At the r2SCAN+SOC level, BaSe<sub>4</sub>SrTi [P2<sub>1</sub>/m] shows a ΔE<sub>f</sub> of -1.9 eV/atom.
According to r2SCAN+D3(BJ), Cs2CdCl3I [I4mm] (remark: doubtful: it includes the strain energy of another functional's geometry) has a ΔE<sub>f</sub> of -1.9 eV/atom.
According to r²SCAN, ordered LiVSe<sub>2.5</sub>S<sub>0.5</sub> [P1] has a ΔE<sub>f</sub> of -0.8 eV/atom.
According to HSE, LiIrS2 [P-3m1] has a ΔE<sub>f</sub> of -0.9 eV/atom.
At the DFT-LDA level, AlB<sub>2</sub> (aluminum diboride) [P6/mmm] (remark: doubtful: it includes the strain energy of another functional's geometry) shows a ΔE<sub>f</sub> of -0.1 eV/atom. In the lab, AlB2 (P6/mmm) shows a formation enthalpy of -67 kJ/mol (hexagonal).
At the rVV10 level, C<sub>2</sub>Hg<sub>2</sub>NP<sub>3</sub> [P2<sub>1</sub>] shows a ΔE<sub>f</sub> of 0.4 eV/atom.
According to GGA-PBEsol, LaO<sub>6</sub>PtSb [P312] has a ΔE<sub>f</sub> of -1.8 eV/atom.
According to HSE, GePdSc [P-62m] has a ΔE<sub>f</sub> of -1.1 eV/atom.
At the optPBE-vdW level, ordered AlSiTe<sub>0.5</sub>S<sub>0.5</sub> [P2/m] shows a ΔE<sub>f</sub> of -0.5 eV/atom.
According to BLYP, TaTiSi [Cmcm] (remark: doubtful: it includes the strain energy of another functional's geometry) has a ΔE<sub>f</sub> of -0.3 eV/atom.
At the AM05 level, BaSc2AgZn [I4mm] shows a ΔE<sub>f</sub> of 0.0 eV/atom.
According to r²SCAN, BaO<sub>3</sub>Pd [P6<sub>3</sub>22] has a ΔE<sub>f</sub> of -1.6 eV/atom.
According to r2SCAN+rVV10, ordered Hf<sub>0.2</sub>Ti<sub>0.8</sub>S<sub>2</sub> [C2/m] has a ΔE<sub>f</sub> of -1.6 eV/atom.
According to r2SCAN+D3(BJ), AgCsS [P6<sub>3</sub>/mmc] (remark: doubtful: it includes the strain energy of another functional's geometry) has a ΔE<sub>f</sub> of -0.8 eV/atom.
According to MS2, Al<sub>5</sub>HfNi [P4/mmm] has a ΔE<sub>f</sub> of -0.4 eV/atom.
At the PET-MAD-S 1.6 (machine-learned potential) level, CuNbRu<sub>2</sub> [Fm-3m] shows a ΔE<sub>f</sub> of -0.1 eV/atom.
According to MACE-MPA-0 (machine-learned potential), GaSr<sub>5</sub> [P4/mmm] has a ΔE<sub>f</sub> of -0.1 eV/atom.
According to r²SCAN, AgAl<sub>2</sub>AuSe<sub>4</sub> [I-4] has a ΔE<sub>f</sub> of -0.7 eV/atom.
According to MS-PBEl, RuW [Pmma] has a ΔE<sub>f</sub> of 0.1 eV/atom.
At the DFT-LDA level, BaSnTe [P-6m2] (remark: doubtful: it relaxed to a cell whose proportions differ from the given one's by over 8%) shows a ΔE<sub>f</sub> of -0.8 eV/atom.
At the r²SCAN level, Ru2CuAl [P4/mmm] shows a ΔE<sub>f</sub> of -0.2 eV/atom.
At the GGA-PBEsol level, Ga<sub>5</sub>N<sub>2</sub>P<sub>3</sub> [Imm2] shows a ΔE<sub>f</sub> of -0.3 eV/atom.
According to PET-MAD-S 1.6 (machine-learned potential), Zr2SiGe [Pmn21] has a ΔE<sub>f</sub> of -0.9 eV/atom.
At the PET-OMat-S (machine-learned potential) level, Al<sub>3</sub>PdTi<sub>2</sub> [R-3m] shows a ΔE<sub>f</sub> of -0.6 eV/atom.